DFT results

Formula & Space group & System & Theory & Isomer shift at Ru nuclei with respect to a metallic Ru absorber [mm/s] & Quadrupolar coupling constant at the Ru nucleus [mm/s] \\
\hline
ScNiRuIn & F-43m & 99Ru Mössbauer spectrum & r2SCAN & -0.48 & 0.00 \\